Computed values

[CCSD(T)//ωB97X-D3(BJ)] gas-phase dissociative electron attachment e⁻ + GaCl2(SMe) → GaCl2 + SMe⁻ (remark: not checked against measurements): 0 K thermochemical threshold energy = 1.54 eV
[ωB97M-V//ωB97X-D3(BJ)] electron-attachment-induced cleavage of vapor-phase TiCl₃Br into neutral TiCl₃ and the atomic bromine anion (remark: not checked against measurements; unsure, as CCSD(T) disagrees): 0 K thermochemical threshold energy = -0.38 eV
[PBE0-D3(BJ)//ωB97X-D3(BJ)] the gas-phase dissociative electron attachment e⁻ + Ti(C5Me5)(OMe)3 → Ti(C5Me5)(OMe)2⁻ + OCH3 (remark: not checked against measurements; a ground state's spin is unsure): 0 K thermochemical threshold energy = 3.62 eV
[ωB97M-V//ωB97X-D3(BJ)] the gas-phase dissociative electron attachment e⁻ + MoCl3(NCMe)2 → MoCl3(NCMe)⁻ + MeCN, NCMe: acetonitrile (remark: not checked against measurements): 0 K thermochemical threshold energy = -1.23 eV